DFT results

crystal	case	theory	EA [eV]
B1 lithium chloride(110) surface	14.3 Å thick film	TPSS	1.28